Simulation summary

- Au3Pd2Ba3 (P-62m): r²SCAN atomic volume 30 Å³ per atom
- GaS2 (P-1): r²SCAN atomic volume 24 Å³ per atom
- ZnIr2Li6 (P-3m1): r²SCAN atomic volume 13 Å³ per atom
- TaY3N4 (Cmmm): r²SCAN atomic volume 13 Å³ per atom